LDA gives CuPt-ordered GaAlAs2 [R3m] a V/N of 22.7 A^3/atom.